Simulation summary

β-Ga2O3 (C2/m), Se on O's site, threefold (two octahedral Ga neighbors) O site, charge +2, Se relaxed off the site by HSE → d(Se–O) for the nearest O atom among the neighbours of Se and of its original site 1.83 Å, radial force constant for the shortest Se–O contact (counting O atoms neighbouring Se or its unrelaxed site) 16.8 eV/Å², d(Se–Ga) for the nearest Ga atom among the neighbours of Se and of its original site 2.35 Å, radial force constant for the shortest Se–Ga contact (counting Ga atoms neighbouring Se or its unrelaxed site) 9.1 eV/Å², distance r(Se–Ga) to the 2nd nearest of the Ga atoms adjacent to Se or to its site before relaxation 2.42 Å, Se–Ga bond-stretching force constant k (2nd closest Ga among the neighbours of Se and of its original site) 6.9 eV/Å²